[DFT (r2SCAN)] tin dioxide (P42/mnm), rutile-type, [001] uniaxial tension, all other stress components relaxed: strain energy at 15% tensile strain = 193.0 meV atom⁻¹, strain energy at 17.5% tensile strain = 247.0 meV atom⁻¹, strain energy at 20% tensile strain = 303.5 meV atom⁻¹
[DFT (r2SCAN)] intermetallic Cu6Sn5 (C2/c), η′-phase structure, axes b < c < a, β = 98°, in shear on (110) along [1-10], other stresses relaxed: elastic strain energy per atom at a shear strain of 1.4% = 0.5 meV atom⁻¹, elastic strain energy per atom at a shear strain of 3.5% = 3.1 meV atom⁻¹, elastic strain energy per atom at a shear strain of 7% = 11.9 meV atom⁻¹, elastic strain energy per atom at a shear strain of 10.5% = 25.7 meV atom⁻¹, elastic strain energy per atom at a shear strain of 14% = 43.4 meV atom⁻¹, elastic strain energy per atom at a shear strain of 17.5% = 63.4 meV atom⁻¹
[DFT (r2SCAN)] nickel monoaluminide (Pm-3m), tensile loading in the [221] direction, uniaxial stress state: strain energy at 1% tensile strain = 0.9 meV atom⁻¹, strain energy at 2.5% tensile strain = 5.8 meV atom⁻¹, strain energy at 5% tensile strain = 22.2 meV atom⁻¹, strain energy at 7.5% tensile strain = 47.2 meV atom⁻¹
[DFT (r2SCAN)] Rh2Si (rhodium silicide) (Pnma), Co2Si-type phase, cell edges b < a < c, stretched along [010] with zero transverse and shear stresses: strain energy at 1% tensile strain = 0.9 meV atom⁻¹, strain energy at 2.5% tensile strain = 5.5 meV atom⁻¹, strain energy at 5% tensile strain = 21.2 meV atom⁻¹, strain energy at 7.5% tensile strain = 44.9 meV atom⁻¹, strain energy at 10% tensile strain = 74.1 meV atom⁻¹
[DFT (r2SCAN)] ZnO (P63mc), wurtzite structure, in biaxial tension in (0001), equal strains in the plane, free along its normal: stored elastic energy when biaxially strained by 0.8% = 1.2 meV atom⁻¹, stored elastic energy when biaxially strained by 2% = 6.7 meV atom⁻¹, stored elastic energy when biaxially strained by 4% = 25.1 meV atom⁻¹, stored elastic energy when biaxially strained by 5% = 37.9 meV atom⁻¹, stored elastic energy when biaxially strained by 5.5% = 45.0 meV atom⁻¹, stored elastic energy when biaxially strained by 6% = 52.3 meV atom⁻¹
[DFT (r2SCAN)] silicon (Fd-3m), ordered alloy with Te substituting for 1 of 16 Si atoms, neutral Si15Te supercell, space group R3m, (111)[11-2] shear, all other stress components relaxed (remark: the cell distorts with no load, and only one orientation of that was followed; a metastable form, as the cell has a lower one with no load): elastic strain energy per atom at a shear strain of 1.4% = 0.5 meV atom⁻¹, elastic strain energy per atom at a shear strain of 3.5% = 3.0 meV atom⁻¹, elastic strain energy per atom at a shear strain of 7% = 11.5 meV atom⁻¹, elastic strain energy per atom at a shear strain of 8.8% = 17.6 meV atom⁻¹, elastic strain energy per atom at a shear strain of 9.6% = 21.0 meV atom⁻¹, elastic strain energy per atom at a shear strain of 10.1% = 22.7 meV atom⁻¹
[DFT (r2SCAN)] gallium nitride (P63mc), ordered alloy with In substituting for 1 of 4 Ga atoms, WZ, Ga3InN4 cell, P3m1, net charge 0, full In (0001) planes, pure shear on the (10-10)[-12-10] slip system, other σij relaxed: elastic strain energy per atom at a shear strain of 1.4% = 0.7 meV atom⁻¹, elastic strain energy per atom at a shear strain of 3.5% = 4.4 meV atom⁻¹, elastic strain energy per atom at a shear strain of 7% = 17.3 meV atom⁻¹, elastic strain energy per atom at a shear strain of 10.5% = 38.5 meV atom⁻¹, elastic strain energy per atom at a shear strain of 14% = 66.8 meV atom⁻¹, elastic strain energy per atom at a shear strain of 17.5% = 101.1 meV atom⁻¹
[DFT (r2SCAN)] niobium trialuminide (I4/mmm), D0₂₂ structure, compressive loading in the [001] direction, remaining stresses relaxed: deformation energy (0.8% compressive strain) = 0.9 meV atom⁻¹, deformation energy (2% compressive strain) = 5.6 meV atom⁻¹, deformation energy (4% compressive strain) = 23.0 meV atom⁻¹, deformation energy (6% compressive strain) = 52.9 meV atom⁻¹, deformation energy (8% compressive strain) = 95.6 meV atom⁻¹, deformation energy (10% compressive strain) = 150.9 meV atom⁻¹
[DFT (r2SCAN)] indium phosphide (F-43m), ordered alloy with Be substituting for 1 of 8 In atoms, cell formula In7BeP8, SG F-43m, charge 0, tensile axis [111], other σij = 0: strain energy at 20.6% tensile strain = 219.7 meV atom⁻¹, strain energy at 21.2% tensile strain = 229.1 meV atom⁻¹, strain energy at 22.5% tensile strain = 246.4 meV atom⁻¹